First-principles data

crystal, space group, case, lab value, functional, remark, result
Sn2SrSi2, P-3m1, -, -, PET-OMat-S (machine-learned potential), -, elastic constant C44 31.85 GPa
PbSnNb2O6, P4/mmm, -, -, MACE-MPA-0 (machine-learned potential), -, elastic constant C44 32.63 GPa; Poisson's ratio (Hill average) 0.387; longitudinal speed of sound in a polycrystal 5.816 km/s; transverse speed of sound in a polycrystal 2.497 km/s; elastic Debye temperature 349.0 K
GeSi9, I-4m2, -, -, MACE-MPA-0 (machine-learned potential), -, elastic constant C44 64.27 GPa
Al6P5As, P3m1, -, -, PET-MAD-S 1.6 (machine-learned potential), -, elastic constant C44 41.00 GPa; Poisson's ratio (Hill average) 0.251; Vickers hardness (empirical estimate) 6.994 GPa; longitudinal speed of sound in a polycrystal 7.332 km/s; transverse speed of sound in a polycrystal 4.227 km/s; elastic Debye temperature 507.2 K
rock-salt ZrN, Fm-3m, -, "C44 138 GPa (rock salt), Poisson's ratio 0.25, Debye temperature 515 K (calorimetric)", DFT-PBE, -, elastic constant C44 119.0 GPa; Poisson's ratio (Hill average) 0.253; longitudinal speed of sound in a polycrystal 7.931 km/s; transverse speed of sound in a polycrystal 4.563 km/s; elastic Debye temperature 657.0 K
wurtzite GaAs, -, lattice fixed to that of AlAs, "unstrained GaAs (F-43m): Poisson's ratio 0.24, longitudinal speed of sound 5.24 km/s, transverse speed of sound 3.35 km/s (300 K); unstrained GaAs (zincblende, F-43m): Debye temperature 346 K (from elastic constants)", MACE-MPA-0 (machine-learned potential), -, elastic constant C44 26.46 GPa; Poisson's ratio (Hill average) 0.298; longitudinal speed of sound in a polycrystal 4.704 km/s; transverse speed of sound in a polycrystal 2.525 km/s; elastic Debye temperature 293.0 K
NiCoCu, I4mm, -, -, EAM (force field), -, elastic constant C44 104.3 GPa; Poisson's ratio (Hill average) 0.304; longitudinal speed of sound in a polycrystal 5.315 km/s; transverse speed of sound in a polycrystal 2.820 km/s; elastic Debye temperature 418.5 K
Au, -, -, "C44 42 GPa (fcc, 298 K)", DFT (LDA), -, elastic constant C44 63.95 GPa
Ni2LaBaO6, P4/mmm, -, -, SevenNet-0 (machine-learned potential), -, elastic constant C44 44.23 GPa
ZnCdSe2, P3m1, -, -, PET-OMAD-S (machine-learned potential), -, elastic constant C44 17.62 GPa; Poisson's ratio (Hill average) 0.339; longitudinal speed of sound in a polycrystal 3.848 km/s; transverse speed of sound in a polycrystal 1.897 km/s; elastic Debye temperature 216.3 K
TiCs4GeCl12, R-3m, -, -, PET-OMat-S (machine-learned potential), -, elastic constant C44 3.93 GPa; Poisson's ratio (Hill average) 0.288; longitudinal speed of sound in a polycrystal 2.198 km/s; transverse speed of sound in a polycrystal 1.199 km/s; elastic Debye temperature 124.2 K
In4AsSb3, P-4m2, -, -, DFT-r2SCAN, -, elastic constant C44 30.48 GPa; Poisson's ratio (Hill average) 0.300; Vickers hardness (empirical estimate) 3.534 GPa; longitudinal speed of sound in a polycrystal 3.835 km/s; transverse speed of sound in a polycrystal 2.049 km/s; elastic Debye temperature 211.4 K
Fe2BiTiO6, R3, -, -, MACE-MPA-0 (machine-learned potential), not the ground state, elastic constant C44 21.06 GPa
Ru4NbTa3, I4/mmm, -, -, MACE-MPA-0 (machine-learned potential), -, elastic constant C44 45.07 GPa; Poisson's ratio (Hill average) 0.356; longitudinal speed of sound in a polycrystal 4.752 km/s; transverse speed of sound in a polycrystal 2.245 km/s; elastic Debye temperature 297.4 K
Nb3Hf2N5, R-3m, -, -, PET-OMat-S (machine-learned potential), -, elastic constant C44 164.6 GPa; Poisson's ratio (Hill average) 0.338; longitudinal speed of sound in a polycrystal 6.228 km/s; transverse speed of sound in a polycrystal 3.078 km/s; elastic Debye temperature 458.4 K
TlInCo4, P-6m2, -, -, PET-OMat-S (machine-learned potential), -, elastic constant C44 13.48 GPa
Hg4S2SeTe, P3m1, -, -, MACE-MPA-0 (machine-learned potential), -, elastic constant C44 11.79 GPa; Poisson's ratio (Hill average) 0.352; longitudinal speed of sound in a polycrystal 2.823 km/s; transverse speed of sound in a polycrystal 1.350 km/s; elastic Debye temperature 144.5 K
AgLi3Br4, R-3m, -, -, SevenNet-l3i5+D3(BJ) (machine-learned potential), -, elastic constant C44 10.96 GPa
ZrAl2BaO6, P4/mmm, -, -, MACE-MPA-0+D3(BJ) (machine-learned potential), -, elastic constant C44 131.3 GPa
Al2Hf8C3N3, P-3m1, -, -, MACE-MPA-0 (machine-learned potential), -, elastic constant C44 121.2 GPa
CdHgSTe, P-4m2, -, -, MACE-MPA-0 (machine-learned potential), -, elastic constant C44 18.16 GPa; Poisson's ratio (Hill average) 0.345; longitudinal speed of sound in a polycrystal 2.983 km/s; transverse speed of sound in a polycrystal 1.449 km/s; elastic Debye temperature 153.4 K
Ga3P2As, P3m1, lattice fixed to that of In3P2As, -, DFT-PBEsol, -, elastic constant C44 31.80 GPa; Poisson's ratio (Hill average) -0.015; longitudinal speed of sound in a polycrystal 4.242 km/s; transverse speed of sound in a polycrystal 3.021 km/s; elastic Debye temperature 327.5 K
CoFe2CrTi4, R3m, -, -, SevenNet-0 (machine-learned potential), -, elastic constant C44 53.96 GPa